Cu (copper) (space group Im-3m) by RPA@r²SCAN → energy relative to the fcc structure 44.96 meV/atom
hcp gold by vdW-DF3-opt2 (remark: doubtful) → energy relative to the fcc structure 2.52 meV/atom
hcp lead (space group P6_3/mmc), starting from the C2/m structure by DFT-LDA (remark: doubtful) → energy relative to the fcc structure 4.33 meV/atom
Ir (iridium) (space group R-3m) by vdW-DF-C09 (remark: doubtful: it includes the strain energy of another functional's geometry) → energy relative to the fcc structure 51.17 meV/atom
dhcp palladium by RPA@r²SCAN → energy relative to the fcc structure 10.69 meV/atom